{"compound": "Cu", "space_group": "No. 225", "system": "pair of substitutional Al and Co atoms on the Cu sublattice, 108-site supercell, 4.38 Å apart, on lattice sites 4.37 Å apart, sharing 2 host neighbours", "method": "r²SCAN", "remark": "this method missed its lab check on indium's pairs in Cu and Ag; a lower filling of the d orbitals may be missing", "binding energy of the complex (positive if association is favoured) [eV]": 0.007}